ωB97M-V//r2SCAN+rVV10 predicts that the reaction [C4H9S]* + HfCp2Cl2 → Cl* + [C4H9S]Hf(C5H5)2Cl (HfCp2Cl2 = dichlorobis(cyclopentadienyl)hafnium) at a full inhibitor layer of butanethiol (bound by BuSH + OH* → C4H9S* + H2O; 3.3 per nm²) on OH-terminated amorphous HfO2 (6.7 OH nm⁻²) (supercell area of 1.19 nm²) (remark: not checked against measurements; one patch of a glass that a learned potential made) has an E(adsorbed products) − E(separated reactants) of -0.55 eV.
ωB97X-D3(BJ) predicts that gaseous AsH(NH2)⁺ (singlet, cation of: amidohydridoarsenic) has a Hirshfeld charge on As of 0.69 e, a charge from Hirshfeld population analysis on the lone H bound to the central As of 0.05 e and a Hirshfeld charge of the amido ligand of 0.26 e.
rev-vdW-DF2 gives AlH3(N(CH3)3) adsorbed on Ru(0001) precovered with 13.8 Al per nm² (A = 1.02 nm²) (remark: an adsorbed state may be short-lived) a net adsorbate charge (Bader partitioning of the electron density) of -1.22 e, a work function change upon adsorption, ΔΦ of -1.82 eV and a highest harmonic vibrational frequency of the adsorbate of 3042 cm⁻¹.
RPBE//rev-vdW-DF2 predicts that the surface reaction CH3C(CH2)NC_ads → CH2C(CH2)NC_ads + H_ads on NiSi(111), Ni/Si termination (remark: the surface itself rearranges; the barrier may be far too high, as the path may not begin at the reactant's lowest pose) has an activation energy from the adsorbed reactant of 1.34 eV.
transition-state theory on optB88-vdW//r2SCAN+rVV10 gives MoO2Cl2 adsorbed on a full inhibitor layer of methanesulfonic acid (bound by MeSO3H + NH2* → CH3SO3* + NH3; 3.4 per nm²), less one molecule per cell, on amorphous Si3N4 with 4.3 NH2 and 4.3 NH per nm² (1.16 nm² cell) (remark: not checked against measurements; one patch of a glass that a learned potential made; the slab has a lower form; with estimated vibrations) an Arrhenius activation energy Ea,des for desorption of the intact molecule, T = 400 °C of 1.14 eV, a log10(k_des/s⁻¹) for molecular desorption at 250 °C of 7.2, a log10(k_des/s⁻¹) for molecular desorption at 400 °C of 9.6 and a log10(k_des/s⁻¹) for molecular desorption at 550 °C of 11.2.
r2SCAN+rVV10//rev-vdW-DF2 gives the bimolecular surface step from Al(CH3CH(CH2)CH3)2* + TaF5* to Al(CH3CH(CH2)CH3)2F* + TaF4* on Al3Ta(110) terminated by Al atoms (remark: this method puts whole depositions too far uphill) a ΔrE for separately adsorbed species of -0.84 eV.
r2SCAN gives an O atom (bonded to 1 In and 3 Zn; 2.87 Å from the defect) at an O vacancy (charge +2; the missing O was bonded to 2 In, 1 Ga and 1 Zn; nearest metals In at 1.9 Å, Zn at 2.0 Å, Ga at 2.4 Å, In at 2.6 Å and Zn at 3.2 Å) in amorphous In-Ga-Zn oxide (In:Ga:Zn = 1:1:4) (remark: not checked against measurements; a learned potential made the glass; without the cell's charged background, about 0.2 eV higher per unit of positive charge; with the core hole its sign may differ) an O 1s binding energy shift in the initial-state approximation, relative to the O mean in the pristine film of 0.26 eV and an initial-state ΔBE(O 1s) vs. the same atom without the defect of 0.48 eV.
transition-state theory on rev-vdW-DF2//r2SCAN+rVV10 predicts that the reaction [C4H9O3P]H* + MoF6 → [C4H9O3P]MoF5* + HF at a full inhibitor layer of butylphosphonic acid (bound by BuPO3H2 + OH* → PC4H10O3* + H2O; 3.4 per nm²), less one molecule per cell, on OH-terminated amorphous SiO2 (4.1 OH nm⁻²) (1.45 nm² slab cell, gas phase at 10 Pa) (remark: not checked against measurements; a higher saddle may lie on the way; from a constrained structure, not a true saddle; one patch of a glass that a learned potential made; the products lie above the transition state; the separated products may be too high; the slab has a lower form; the top may be a constrained point on the way into the layer; with estimated vibrations) has a log10(net TOF / s⁻¹) at 250 °C, without competing reactions of -1.8, a log10(net TOF / s⁻¹) at 400 °C, without competing reactions of -1.6 and a log10(net TOF / s⁻¹) at 550 °C, without competing reactions of -1.4.
DD-PBE0 on HSE06 geometries gives an interstitial Al atom (Al_i) in Si-I (charge +2, spin 1/2, about Td symmetry, nucleus: Si with 4 Si at 2.35 to 2.36 Å, 4.85 Å from the atom with the most spin, mean of 4 alike) (remark: the isotropic part lacks core polarization) an A_iso(²⁹Si) of -52.6 MHz and an anisotropic ²⁹Si hyperfine constant b (A∥ = a + 2b) of -6.07 MHz.
r2SCAN-D4//ωB97X-D3(BJ) gives the gas-phase dissociative electron attachment e⁻ + PH2(OiPr) → PH(OiPr)⁻ + H (remark: not checked against measurements) a reaction threshold energy from thermochemistry at 0 K of 2.39 eV.
r2SCAN predicts that an interstitial F atom adjacent to a vanadium atom occupying a Si lattice site in 4H-CSi (4H polytype, charge +1, Cs symmetry, atom: the defect's F, with 1 C and 1 V as neighbours) (remark: further local modes may be missing) has an on-site force constant along the stiffest axis (all other atoms fixed) of 42.1 eV/Å², an intermediate principal value of the onsite force-constant tensor Φii (all other atoms clamped) of 4.27 eV/Å² and a minimum principal value of the onsite force-constant tensor Φii (all other atoms clamped) of 2.12 eV/Å².
HSE06 ΔSCF on r2SCAN+rVV10 geometries predicts that a surface O atom (bonded to H, Ga and In; donating an H bond to O; 0.3 Å below the adsorbate-free surface's top heavy atom) beside reacted HCl (split into Cl (on Zn) and H (on O)) on bare, unpassivated amorphous InGaZnO4 (adsorbed at a surface density of 0.86 × 10¹⁴ per cm²) (remark: its lab check passed, but had no case like this; one small patch, and a learned potential made the glass; other products may be lower) has an O 1s binding energy (referenced to the vacuum level of the adsorbate-free surface, calibrated to one measured line) of 538.39 eV and an O 1s BE shift from the substrate signal of 2.34 eV.